Computed values

DFT (r2SCAN) run on monoclinic HfO2 in P21/c, Sn on Hf's site next to interstitial N, charge +3 finished: Bader charge of one Hf atom 3.7 Å from the defect center = 2.64 e